DFT results

PbClBr (1 1 0) (space group Pnma), thickness t = 7.8 Å | HISS | EA: 3.2 eV
BaTiF6 (barium fluorotitanate) (space group R-3m), (11-20) facet, thickness t = 14.8 Å | HISS+SOC | EA: 3.8 eV